Computed values

| compound | symmetry | theory | result |
|---|---|---|---|
| TaMoCo₄ | P3̄m1 | r²SCAN | sizes of spin moments (with spin-orbit coupling, Mo) 0.33 μB; net spin moment (with spin-orbit coupling) 7.17 μB per formula unit |
| Ba₃Ga₂Al₄ | C2/m | r²SCAN | nearest neighbours (Al–Al) 2.59 Å; nearest neighbours (Ga–Al) 2.61 Å; nearest neighbours (Ba–Ba) 3.45 Å; nearest neighbours (Ba–Al) 3.48 Å |
| Sr₂CaO₃ | P3̄m1 | r²SCAN | elastic constant (C11) 181 GPa; elastic constant (C12) 57.7 GPa; elastic constant (C13) 59.2 GPa; elastic constant (C33) 185 GPa; elastic constant (C44) 68.6 GPa; elastic constant (C14) 3.7 GPa |
| CuNiSnS₄ | Imma | r²SCAN | states at the Fermi level per eV per atom of its element (Cu 3d) 0.27; states at the Fermi level per eV per atom of its element (Ni 3d) 0.36; states at the Fermi level per eV per atom of its element (Sn 5s) 0.010; states at the Fermi level per eV per atom of its element (Sn 5p) 0.023; states at the Fermi level per eV per atom of its element (S 3p) 0.30 |
| BaLaPd₂Sn₄ | Amm2 | r²SCAN | shear modulus 29.4 GPa; Young's modulus 77.0 GPa; Poisson ratio 0.31; density 7.50 g/cm³; hydrostatic bulk modulus 66.8 GPa; universal anisotropy index 0.35 |
| Ac₅Pd₂O₁₂ | C2/m | r²SCAN | site moments (Pd) 0.13 μB |
| CaV₄O₉ | P4/n | r2SCAN+U | electron mass (in the ab plane) 9.3 m_e |
| In₂CrSnBr₆ | P1̄ | HSE06 | theoretical least direct gap 2.74 eV; theoretical band gap with spin-orbit coupling 2.68 eV |
| DyNi₂Ge₂ | I4/mmm | r²SCAN | unscreened plasma energy of free electrons 4.97 eV; least unscreened plasma energy over polarisations 4.48 eV; lowest plasmon 16.64 eV; plasmonic quality −ε1/ε2 at 633 nm 0.03; sunlight absorbed by an opaque piece 44 %; daylight through a 10 nm film 40 % |
| BiZrSbO₆ | P3̄1c | HSE06 | theoretical least direct gap 3.42 eV; theoretical band gap with spin-orbit coupling 3.09 eV; theoretical least direct gap with spin-orbit coupling 3.09 eV |
| SrBr₂·H₂O | Pnma | r²SCAN | elastic constant (C44) 16.1 GPa; elastic constant (C55) 11.4 GPa; elastic constant (C66) 14.7 GPa |
| Nb₃CoC | Cmcm | r²SCAN | energy of formation -0.36 eV per atom |